Simulation summary

We ran PBEsol on HSE06 geometries on W at an interstitial site in gallium nitride (GaN) (charge +3, spin 1/2, about Cs symmetry, nucleus: Ga with 4 N at 1.90 to 1.97 Å, 2.95 Å from the atom with the most spin, mean of 2 alike) and found that its ⁶⁹Ga nuclear quadrupole coupling eQV_zz/h is -23.7 MHz and its spin-up minus spin-down electron count in the atom's Voronoi cell is 0.014 electrons.